Computed values

Q: What does PET-MAD-S 1.6 (machine-learned potential) give for MgGaTlSe<sub>2</sub>Te<sub>2</sub> (C2, #5)?
A: The minimum optical phonon frequency ω<sub>min</sub> at the Γ point (imaginary modes negative) is 54.60 cm^-1.

Q: What does GGA-PBEsol give for Ca<sub>3</sub>SiO (Imma, #74)?
A: The minimum optical phonon frequency ω<sub>min</sub> at the Γ point (imaginary modes negative) is 10.53 cm^-1.

Task: estimate the r2SCAN+rVV10 result for NaSnCl<sub>3</sub> (sodium trichlorostannate) (Cmc2<sub>1</sub>, #36) (on the lattice of NaSnBr3).
Answer: minimum optical phonon frequency ω<sub>min</sub> at the Γ point (imaginary modes negative) -44.62 cm^-1

Q: What does GGA-PBEsol give for AlB<sub>3</sub>N<sub>4</sub> (P-43m, #215)?
A: The minimum optical phonon frequency ω<sub>min</sub> at the Γ point (imaginary modes negative) is 452.7 cm^-1, the mean κ<sub>lat</sub> (T = 300 K) is 138.9 W/m·K and the isotropic average of the lattice thermal conductivity tensor at 300 K in the absence of isotopic disorder is 146.4 W/m·K.

Task: estimate the GGA-PBEsol result for ordered ZnSe<sub>0.5</sub>Te<sub>0.5</sub> (R3m, #160).
Answer: minimum optical phonon frequency ω<sub>min</sub> at the Γ point (imaginary modes negative) 35.50 cm^-1

Task: estimate the GGA-PBEsol result for CsRbNa<sub>2</sub>Ti<sub>2</sub>O<sub>6</sub> (Amm2, #38).
Answer: minimum optical phonon frequency ω<sub>min</sub> at the Γ point (imaginary modes negative) 26.12 cm^-1, average high-frequency dielectric constant 3.554 and isotropically averaged refractive index n(λ → ∞) 1.885

Q: What does HSE give for NaLiTa2S4 (P-3m1)?
A: The minimum optical phonon frequency ω<sub>min</sub> at the Γ point (imaginary modes negative) is 44.67 cm^-1.

Task: estimate the HSE result for HgMg<sub>3</sub>Se<sub>3</sub>Te (P3m1, #156).
Answer: minimum optical phonon frequency ω<sub>min</sub> at the Γ point (imaginary modes negative) 26.12 cm^-1